First-principles data

Crystal & Symmetry & Case & Theory & Remark & Result \\
\hline
zircon-type tantalum borate & - & electrons & HSE06 + SOC & - & absolute Seebeck coefficient S(T = 300 K) at doping level N = 1e+18 cm⁻³ -802 uV/K; absolute Seebeck coefficient S(T = 300 K) at doping level N = 1e+19 cm⁻³ -603 uV/K; absolute Seebeck coefficient S(T = 300 K) at doping level N = 1e+20 cm⁻³ -405 uV/K; absolute Seebeck coefficient S(T = 300 K) at doping level N = 1e+21 cm⁻³ -207 uV/K \\
SnCdTl$_{2}$Te$_{4}$ & I$\bar{4}$2m & electrons & HSE06 + SOC & - & absolute Seebeck coefficient S(T = 300 K) at doping level N = 1e+18 cm⁻³ -456 uV/K; absolute Seebeck coefficient S(T = 300 K) at doping level N = 1e+19 cm⁻³ -265 uV/K; absolute Seebeck coefficient S(T = 300 K) at doping level N = 1e+20 cm⁻³ -112 uV/K; absolute Seebeck coefficient S(T = 300 K) at doping level N = 1e+21 cm⁻³ -32 uV/K \\
Li$_{8}$SnO$_{6}$ (octalithium stannate) & R$\bar{3}$ & electrons & r2SCAN + SOC & - & absolute Seebeck coefficient S(T = 300 K) at doping level N = 1e+18 cm⁻³ -433 uV/K; absolute Seebeck coefficient S(T = 300 K) at doping level N = 1e+19 cm⁻³ -240 uV/K; absolute Seebeck coefficient S(T = 300 K) at doping level N = 1e+20 cm⁻³ -84 uV/K; absolute Seebeck coefficient S(T = 300 K) at doping level N = 1e+21 cm⁻³ -20 uV/K \\
Al$_{4}$BaSb$_{2}$O$_{12}$ & I4/m & holes & HSE06 + SOC & - & absolute Seebeck coefficient S(T = 300 K) at doping level N = 1e+18 cm⁻³ 586 uV/K; absolute Seebeck coefficient S(T = 300 K) at doping level N = 1e+19 cm⁻³ 389 uV/K; absolute Seebeck coefficient S(T = 300 K) at doping level N = 1e+20 cm⁻³ 200 uV/K; absolute Seebeck coefficient S(T = 300 K) at doping level N = 1e+21 cm⁻³ 52 uV/K \\
C$_{4}$H$_{6}$ClCuN$_{10}$ & P2/c & electrons & r2SCAN + SOC & The undoped crystal's own electrons and holes change the coefficient by 10 μV/K or more up to 10¹⁸ per cm³ at 300 K, up to 10²⁰ at 600 K and up to 10²¹ at 900 K, and the second set's often at heavier doping and lower temperature too. Those values, of which some even have their sign reversed, hang on the gap, and on giving electrons and holes the same relaxation time. r2SCAN usually makes a gap too narrow. HSE06 gives these bands a gap of 1.34 eV; The electrons are so heavy that they may hop rather than move in bands, which the calculation assumes & absolute Seebeck coefficient S(T = 300 K) at doping level N = 1e+18 cm⁻³ -648 uV/K; absolute Seebeck coefficient S(T = 300 K) at doping level N = 1e+19 cm⁻³ -497 uV/K; absolute Seebeck coefficient S(T = 300 K) at doping level N = 1e+20 cm⁻³ -300 uV/K; absolute Seebeck coefficient S(T = 300 K) at doping level N = 1e+21 cm⁻³ -103 uV/K \\
InSiS$_{3}$ & C2/m & electrons & r2SCAN + SOC & - & absolute Seebeck coefficient S(T = 300 K) at doping level N = 1e+18 cm⁻³ -506 uV/K; absolute Seebeck coefficient S(T = 300 K) at doping level N = 1e+19 cm⁻³ -309 uV/K; absolute Seebeck coefficient S(T = 300 K) at doping level N = 1e+20 cm⁻³ -126 uV/K; absolute Seebeck coefficient S(T = 300 K) at doping level N = 1e+21 cm⁻³ -61 uV/K \\
Ca2Mg2GeSi & P4mm & holes & r2SCAN + SOC & The undoped crystal's own electrons and holes change the coefficient by 10 μV/K or more up to 10¹⁸ per cm³ at 300 K, up to 10¹⁹ at 600 K and up to 10²⁰ at 900 K, and the second set's often at heavier doping and lower temperature too. Those values hang on the gap, and on giving electrons and holes the same relaxation time. r2SCAN usually makes a gap too narrow. HSE06 gives these bands a gap of 0.45 eV & absolute Seebeck coefficient S(T = 300 K) at doping level N = 1e+18 cm⁻³ 500 uV/K; absolute Seebeck coefficient S(T = 300 K) at doping level N = 1e+19 cm⁻³ 338 uV/K; absolute Seebeck coefficient S(T = 300 K) at doping level N = 1e+20 cm⁻³ 170 uV/K; absolute Seebeck coefficient S(T = 300 K) at doping level N = 1e+21 cm⁻³ 34 uV/K \\
Sn$_{2}$Zn$_{2}$As$_{3}$P & C2 & electrons & r2SCAN + SOC & The undoped crystal's own electrons and holes change the coefficient by 10 μV/K or more up to 10¹⁸ per cm³ at 900 K, and the second set's often at heavier doping and lower temperature too. Those values hang on the gap, and on giving electrons and holes the same relaxation time. r2SCAN usually makes a gap too narrow. HSE06 gives these bands a gap of 0.95 eV & absolute Seebeck coefficient S(T = 300 K) at doping level N = 1e+18 cm⁻³ -131 uV/K; absolute Seebeck coefficient S(T = 300 K) at doping level N = 1e+19 cm⁻³ -43 uV/K; absolute Seebeck coefficient S(T = 300 K) at doping level N = 1e+20 cm⁻³ -73 uV/K \\
SnGeS2 & Pmc21 & electrons & HSE06 + SOC & - & absolute Seebeck coefficient S(T = 300 K) at doping level N = 1e+18 cm⁻³ -470 uV/K; absolute Seebeck coefficient S(T = 300 K) at doping level N = 1e+19 cm⁻³ -277 uV/K; absolute Seebeck coefficient S(T = 300 K) at doping level N = 1e+20 cm⁻³ -113 uV/K; absolute Seebeck coefficient S(T = 300 K) at doping level N = 1e+21 cm⁻³ -40 uV/K \\
chondrodite (Mg$_{5}$Si$_{2}$O$_{8}$F$_{2}$) & - & holes & r2SCAN + SOC & - & absolute Seebeck coefficient S(T = 300 K) at doping level N = 1e+18 cm⁻³ 704 uV/K; absolute Seebeck coefficient S(T = 300 K) at doping level N = 1e+19 cm⁻³ 505 uV/K; absolute Seebeck coefficient S(T = 300 K) at doping level N = 1e+20 cm⁻³ 308 uV/K; absolute Seebeck coefficient S(T = 300 K) at doping level N = 1e+21 cm⁻³ 121 uV/K \\
GaZr$_{2}$P$_{3}$O$_{12}$ & R$\bar{3}$c & electrons & r2SCAN + SOC & The electrons are so heavy that they may hop rather than move in bands, which the calculation assumes & absolute Seebeck coefficient S(T = 300 K) at doping level N = 1e+18 cm⁻³ -733 uV/K; absolute Seebeck coefficient S(T = 300 K) at doping level N = 1e+19 cm⁻³ -534 uV/K; absolute Seebeck coefficient S(T = 300 K) at doping level N = 1e+20 cm⁻³ -336 uV/K; absolute Seebeck coefficient S(T = 300 K) at doping level N = 1e+21 cm⁻³ -136 uV/K \\
CuCaAs & P6$_{3}$/mmc & holes & r2SCAN + SOC & The undoped crystal's own electrons and holes change the coefficient by 10 μV/K or more up to 10¹⁹ per cm³ at 300 K, up to 10¹⁹ at 600 K and up to 10²⁰ at 900 K, and the second set's often at heavier doping and lower temperature too. Those values hang on the gap, and on giving electrons and holes the same relaxation time. r2SCAN usually makes a gap too narrow. HSE06 gives these bands a gap of 0.48 eV & absolute Seebeck coefficient S(T = 300 K) at doping level N = 1e+18 cm⁻³ 97 uV/K; absolute Seebeck coefficient S(T = 300 K) at doping level N = 1e+19 cm⁻³ 142 uV/K; absolute Seebeck coefficient S(T = 300 K) at doping level N = 1e+20 cm⁻³ 57 uV/K \\